Computed values

Calculations on SrFeRuO6 [P312] with PBEsol (remark: doubtful) yield a transverse sound velocity vt of the polycrystalline aggregate of 3.004 km/s and a ΘD (elastic) of 427.6 K.

With PBEsol, we obtain for a (100) film of Hf3Al2 (about 11 Å thick) a lattice constant a of 6.859 Å, a unit-cell parameter b of 7.482 Å, a mean nearest-neighbor separation of 2.748 Å and a vertical distance between the top and bottom atoms of 10.18 Å.

With HSE12s, we obtain for chalcopyrite copper aluminum sulfide a theoretical largest gap near EF of 3.309 eV and a theoretical E_LUMO − E_HOMO of 3.309 eV. Measurements on it find a band gap of 3.5 eV (chalcopyrite, direct).

With r2SCAN+SOC, we obtain for neutral As_Al (site 1 of 3) in Ga2Al3As4Sb [Imm2] (vs. pure elements, 30 atoms/cell) (remark: doubtful: it includes the strain energy of another functional's geometry) an E_f of 2.7 eV.

Calculations on a Mg3PtPd(110) slab [Cmcm] (thickness t = 8.8 Å) with rev-vdW-DF2 yield a work function Φ of 3.8 eV.

With LDA, we obtain for ScFe4As2 [P42/mnm] a density of states N(E) averaged over approximately EF ± 0.4 eV of 0.960 states/eV per atom, a spin polarisation near the Fermi level of 3.67 % and a maximum local spin moment of 1.435 μ_B.

With r2SCAN+SOC, we obtain for neutral Vac_Nb (site 1 of 5) in Nb14VSn [P4/mmm] (calculated in a cell of 32 atoms) a density of states N(E) averaged over approximately EF ± 0.4 eV of 1.114 states/eV per atom.

Calculations on Ge_In (site 2 of 3) in In3GaAl2As6 [Cm] (substitution level 1/9) with PBEsol yield a theoretical largest gap near EF of 0.229 eV and a theoretical E_LUMO − E_HOMO of 0.000 eV.